With PBE0-D3(BJ), we obtain for the gas-phase reaction Li(dmamp) → Li + dmamp (dmamp: 1-dimethylamino-2-methyl-2-propoxo) a reactant Li-O distance to the leaving group of 1.688 Å, a reactant Li-N distance to the leaving group of 2.018 Å, a total Wiberg-Mayer bond order to the dissociating ligand of 0.29, a total Bader charge of the departing ligand in the reactant complex of -0.90 e and an electronic dissociation energy to unrelaxed fragments of 430 kJ mol⁻¹.
Calculations on the gas-phase reaction Li(acac) → Li + acac (acac: acetylacetonato) with PBE0-D3(BJ) yield a reactant Li-O distance to the leaving group of 1.772 Å, a total Wiberg-Mayer bond order to the dissociating ligand of 0.26, a total Bader charge of the departing ligand in the reactant complex of -0.91 e and an electronic dissociation energy to unrelaxed fragments of 526 kJ mol⁻¹.